PbZn3O4 (space group P-4m2); vdW-DF2; formation energy: -1.52 eV/atom
LiBeAs (space group P63mc); PBEsol+D3(BJ) (remark: doubtful: it includes the strain energy of another functional's geometry); formation energy: -0.49 eV/atom